{"compound": "C10H5ClO3", "space_group": "#2", "system": "at 4 gigapascals", "method": "HSE06+D3(BJ)", "remark": "doubtful", "orientationally averaged effective hole mass (harmonic average) [mₑ]": 5.586}
{"compound": "NaSrLaBr6", "space_group": "#143", "method": "vdW-DF2", "remark": "doubtful", "orientationally averaged effective hole mass (harmonic average) [mₑ]": 2.158}
{"compound": "In2Tl2Al3P7", "space_group": "R3m", "method": "DFT (PBEsol)", "remark": "doubtful: the gap is so narrow that the bands may be inverted", "orientationally averaged effective hole mass (harmonic average) [mₑ]": 0.090}
{"compound": "CBr4", "space_group": "#121", "method": "HSE06+D3", "remark": "doubtful", "orientationally averaged effective hole mass (harmonic average) [mₑ]": 2.416}
{"compound": "LiSrHfNbO6", "space_group": "#216", "method": "r2SCAN meta-GGA", "remark": "doubtful", "orientationally averaged effective hole mass (harmonic average) [mₑ]": 1.470}
{"compound": "CsMg2I5", "space_group": "#5", "method": "DFT (PBEsol)", "remark": "doubtful", "orientationally averaged effective hole mass (harmonic average) [mₑ]": 2.217}
{"compound": "cubic CaSiO3 perovskite", "space_group": "#221", "method": "TASK", "remark": "doubtful", "orientationally averaged effective hole mass (harmonic average) [mₑ]": 1.422}
{"compound": "KBaSb", "space_group": "F-43m", "method": "LAK", "remark": "doubtful", "orientationally averaged effective hole mass (harmonic average) [mₑ]": 1.213}
{"compound": "Na3TeF", "space_group": "#221", "system": "biaxially strained by +1.5% in the (001) plane", "method": "DFT (PBEsol)", "orientationally averaged effective hole mass (harmonic average) [mₑ]": 0.765, "ΔE vs. the undeformed cell [meV per atom]": 1.529, "mean in-plane normal stress in the tension-positive convention [GPa]": 0.955}
{"compound": "K3WO4F", "space_group": "#215", "method": "HSEsol", "remark": "doubtful", "orientationally averaged effective hole mass (harmonic average) [mₑ]": 5.401}
{"compound": "CuAl3P2S2", "space_group": "P-4m2", "method": "r2SCAN meta-GGA", "orientationally averaged effective hole mass (harmonic average) [mₑ]": 0.816, "VRH shear modulus G [GPa]": 43.44, "Hill-averaged Young's modulus [GPa]": 112.1, "C11 [GPa]": 163.3, "C12 [GPa]": 39.03}
{"compound": "C22H14N2O2S", "space_group": "#15", "system": "biaxially strained by -0.8% in the (100) plane", "method": "r²SCAN+D3(BJ)", "remark": "doubtful", "orientationally averaged effective hole mass (harmonic average) [mₑ]": 7.725}